Simulation summary

- monoclinic ordered Cd$_{0.8}$Hg$_{0.2}$Te (space group Cm), (0 1 0)-oriented surface, film thickness 6.9 Å: HSE average nearest-neighbor distance 2.788 angstrom, extent of the slab's atomic coordinates along the surface normal 5.036 angstrom, smallest interatomic separation 2.768 angstrom
- Y3O4Cl (space group Cmcm), neutral Cl vacancy, 32-atom cell: optB86b-vdW net spin magnetic moment per cell 1.001 μ_B, largest atomic spin magnetic moment 0.047 μ_B
- Zr3VTe8 (space group R-3m): r²SCAN+D3(BJ) mean atomic volume 30.6 A^3/atom
- cubic manganese titanium fluoride (MnTiF$_6$) (space group Fm$\bar{3}$m), (0 0 1)-oriented surface, film thickness 15.8 Å: HSE VBM depth below vacuum 8.49 eV
- monoclinic Sr$_2$Ca$_2$Au intermetallic (space group C2/m), neutral Ca-site vacancy (V$_{Ca}$) (site 2 of 2), 30-atom supercell, elemental reference states: GGA-PBEsol (remark: doubtful: a label or description may not fit the structure that was computed) ΔE$_f$ 0.87 eV
- tetragonal Bi$_2$O$_2$Te (space group I4/mmm), Cu substituting for Bi (Cu$_{Bi}$), sublattice concentration 1/10: GGA-PBEsol unit-cell parameter a 3.921 angstrom, c-axis length 12.89 angstrom, average bond length at the dopant site (4 nearest neighbors) 1.944 angstrom, ΔV$_{atom}$/V$_{atom}$ -0.192 %
- trigonal Mo$_2$WS$_5$Te (space group P3m1), Se substituting for Te (Se$_{Te}$), sublattice concentration 1/7: r²SCAN+rVV10 substitutional energy -1.11 eV
- cubic copper manganese iron oxide (CuMnFe$_4$O$_8$) (space group F$\bar{4}$3m), neutral O-site vacancy (V$_{O}$) (next to 3 Fe and 1 Mn), 28-atom simulation cell: GGA-PBEsol density of states N(E) averaged over approximately E$_F$ ± 0.4 eV 0.773 states/eV per atom, spin polarisation of the electronic states near the Fermi level -72.16 %, net spin magnetic moment per cell 20 μ_B, largest atomic spin magnetic moment 3.819 μ_B
- monoclinic Al$_2$Si$_2$S$_5$O (space group Cm): Hartree-Fock calculated E$_g$ 9.26 eV
- monoclinic Y$_6$P$_5$As (space group C2/m), (0 1 0)-oriented surface, film thickness 17.9 Å: GGA-PBEsol surface energy per unit area 1.66 J m-2
- orthorhombic HfGeO$_4$ (space group Cmmm), (0 1 0)-oriented surface, film thickness 6.6 Å: r²SCAN calculated direct band gap 2.689 eV
- triclinic ordered Cs$_{0.25}$Rb$_{0.75}$Se$_3$ (space group P1): HSEsol (remark: doubtful: it includes the strain energy of another functional's geometry) energy of mixing ΔE$_{mix}$ (reference states: CsSe$_3$ and RbSe$_3$, both in space group P$\bar{1}$) 1.982 meV per atom
- Au$_3$CuIn intermetallic, (100)-oriented film, ca. 8 Å thick, in the ordered crystal's own setting, outermost In sites occupied by Sn: vdW-DF3-opt1 work function Φ 4.84 eV
- Sc5BiSe4 (space group Immm), (100) surface, 7.8 Å film: BEEF-vdW calculated E$_g$ 0.00 eV
- RbKAu2 (space group Amm2), (110) surface, 10.0 Å film: GGA-PBEsol VBM depth below vacuum 3.07 eV
- hexagonal scandium ruthenium phosphide (ScRu$_6$P$_4$) (space group P$\bar{6}$m2), neutral Ru-site vacancy (V$_{Ru}$) (11-fold site), 33-atom simulation cell: GGA-PBEsol density of states N(E) averaged over approximately E$_F$ ± 0.4 eV 0.510 states/eV per atom
- FePt3Ga (space group C2/c), (010) surface, 21.7 Å film: r²SCAN work function Φ 5.27 eV
- tetragonal ZrTa$_2$Al$_4$ intermetallic (space group I4/mmm), (1 0 1)-oriented surface, film thickness 4.2 Å: r²SCAN+SOC density of states N(E) averaged over approximately E$_F$ ± 0.2 eV 0.826 states/eV per atom
- hexagonal lanthanum cobalt copper carbide (LaCo$_3$CuC) (space group P6/mmm), N substituting for C (N$_{C}$), sublattice concentration 1/6: r²SCAN+SOC substitutional energy -0.16 eV
- CuMo7N8 (space group P3m1), far pair: GGA-PBEsol density of states N(E) averaged over approximately E$_F$ ± 0.4 eV 0.449 states/eV per atom, pair association energy (negative favors association) 0.239 eV
- tetragonal Hf$_3$Ru$_2$Ir intermetallic (space group P4/mmm), neutral Hf-site vacancy (V$_{Hf}$) (next to 8 Ru), 24-atom supercell, elemental reference states: HSE (remark: doubtful: it includes the strain energy of another functional's geometry) ΔE$_f$ 3.31 eV
- tetragonal gold thallium sulfide (AuTlS$_2$) (space group P4/mbm), (1 0 0)-oriented surface, film thickness 11.1 Å: HSE calculated E$_g$ 0.86 eV
- triclinic MoFe$_2$Co$_2$ intermetallic (space group P$\bar{1}$): r²SCAN (remark: doubtful: the cell and its end members may not have kept one structure) energy of mixing ΔE$_{mix}$ (reference states: MoFe$_4$ and MoCo$_4$, both in space group I4/m) -45.76 meV per atom
- triclinic Pt$_4$Cu$_3$Al$_3$ intermetallic (space group P1), neutral Cu-site vacancy (V$_{Cu}$) (next to 2 Al, 4 Cu and 5 Pt), 30-atom supercell, elemental reference states: SOGGA11 (remark: doubtful: it includes the strain energy of another functional's geometry) ΔE$_f$ 1.51 eV